DFT results

Crystal; Space group; System; Functional; Remark; Base-10 logarithm of the number of vacancies per host atom needed to bind half of the boron atoms at 100 °C; Base-10 logarithm of the number of vacancies per host atom needed to bind half of the boron atoms at 400 °C; Base-10 logarithm of the number of vacancies per host atom needed to bind half of the boron atoms at 800 °C
cubic zirconium(IV) carbide (ZrC); Fm-3m; boron trapped by the zirconium vacancy; r²SCAN+rVV10 on rescaled r²SCAN geometries; "not checked against measurements; the lone vacancy reconstructs, with host C displaced off the lattice sites"; -57.6; -32.1; -20.3
hexagonal vanadium aluminium carbide (V2AlC); P63/mmc; boron trapped by the vanadium vacancy; RPBE on rescaled r²SCAN geometries; not checked against measurements; -25.0; -13.8; -8.6